[r2SCAN with the coupling to phonons] LaRhAl₆ (P4/mmm): electronic heat capacity coefficient calculated with r2SCAN, after any correction for spin-orbit interaction = 6.95 mJ/(mol K²)